DFT results

When AlBPSb (space group P3m1, #156) is calculated with SCAN0, the theoretical band gap is 2.04 eV.
We ran PET-OMat-S (machine-learned potential) on Co2AlSi2 (space group P-3m1, #164) ((10-10) in-plane biaxial strain of +0.75%) and found that its volume is 12.6 Å³ per atom.